Simulation summary

According to r²SCAN+rVV10, T2-MgAl2C2(10-11) surface has a specific surface energy of 1.78 J m-2.

According to r²SCAN, from the optical spectrum, Nd1 Pr1 Sb1 in I4/mmm has an intraband plasma frequency of 2.93 eV.

According to r2SCAN, Al5 Cu2 Zr1 in I4/mmm has an E_f of -0.37 eV per atom.

At the r2SCAN level, O17 Pb15 Ti1 in I4mm shows a shear modulus μ of 16 GPa and an elastic modulus (E) of 40 GPa.

At the HSE06 with spin-orbit coupling where it matters, over all directions level, AgZn2InS4 in I-42m shows an average electron effective mass of 0.20 m_0.

At the Boltzmann equation in r²SCAN, with Ba's mass set to 300 level, Ba3 Ir2 O9 in R-3c (temperature: 300, mass of: Ba, mass: 300.0) (remark: without scattering by spins) shows a b-axis lattice thermal conductivity at 300 K (BTE, r2SCAN) with the atomic mass of one element changed of 1.61 W/m-K and a κ_L along c at 300 K (r2SCAN BTE, mass of one atomic species changed) of 1.46 W/m-K.

At the r2SCAN level, titanium diarsenide in Pnnm shows a λ_ep⟨(ħω)²⟩ with the r²SCAN functional of 107 meV² and an electron-phonon-coupling-weighted log-average phonon energy of 20.1 meV.

According to Meep, on r²SCAN with the gap of HSE06, cubic barium tin oxide has a metalens zone efficiency at 365 nm of 41.3 %.

At the PBEsol level, Co2 Ge2 Y1 in I4/mmm shows an E_f of -0.68 eV per atom.

At the r2SCAN level, Ga1 Ge3 Rh4 in R3 shows an E_f of -0.54 eV per atom.

According to phonons alone in r²SCAN, at 300 K, Al5 Nb1 Ni2 in I4/mmm has a conduction-electron mean free path at 300 K calculated with r2SCAN plus any correction for spin-orbit interaction of 11.4 nm and a phonon-limited electrical resistivity at 300 K (r2SCAN, including any spin-orbit correction) of 16.68 μΩ·cm.

At the derived from AMSET without the carriers' screening of phonons (r²SCAN's bands fitted to HSE06's, with spin-orbit coupling), and from the phonons' Boltzmann equation (r²SCAN+rVV10) level, Ag1 In1 Mg2 Te4 in I-42m shows a dimensionless figure of merit at 600 K, optimised over electron concentration, with the phonon thermal conductivity scaled from 300 K of 0.234.

According to r2SCAN, scheelite-type strontium chromate(2 1 3) surface (NM calculation) has a specific surface energy of 0.47 J m-2.

According to r2SCAN, Co2 Hf1 Pa1 in I4/mmm has a width of the spectral range with hyperbolic behavior of 0.00 eV, a CIE 1976 a,b chroma of 1, a L* value of 81.1, a CIELAB a* of 0.00, a b* of 1 and a minimum ħω_p over polarizations of 2.45 eV.

According to a fit to the RPA's screening (on r²SCAN's bands), ScAl3N4 in Cm has a range-separation parameter of the model dielectric function of 1.38 Å⁻¹.

At the r2SCAN level, SrCaPb2O6 in Pmc21 shows an atomic volume of 14.2 Å³/atom.

At the Meep, on r²SCAN level, As1 Sb2 Sc3 in Immm shows an extinction ratio of the wire grid at 365 nm of 29.7 dB and a TM transmittance of the wire-grid polarizer at 365 nm of 65 %.

At the r²SCAN+rVV10 level, Nb1 Ti2 Zn1(1 1 2) surface in I4/mmm shows a specific surface energy of 2.26 J m-2.

According to HSE06, As1 Cd1 P1 Si1 in Cc has a theoretical band gap of 1.79 eV.

According to TASK, PtS2 in R-3m has a theoretical band gap of 1.47 eV. In experiments on PtS2 (P-3m1), the band gap is 0.95 eV (layer-type structure).

According to Boltzmann equation in r²SCAN+U, pseudobrookite-type cobalt dititanate has a wave-like tunneling fraction of the lattice thermal conductivity at 300 K from the Boltzmann transport equation with r2SCAN+U of 7.51 % and an average phonon linewidth-to-frequency ratio at 300 K from the Boltzmann transport equation with r2SCAN+U of 2.96 %.

According to r2SCAN, Sc3Bi2Se in Immm has a shear modulus μ of 41 GPa and an elastic modulus (E) of 103 GPa.

According to r2SCAN, Cd2 Mn1 Te3 in Imm2 has a ρ_calc of 5.41 g/cm³, an energy above the lowest-energy combination of other phases of 9 meV atom⁻¹ and a cohesive energy of the solid of 2.60 eV per atom.

According to r2SCAN, B2 Os1 Y1(1 0 1) surface in Pnma has a specific surface energy of 1.91 J m-2.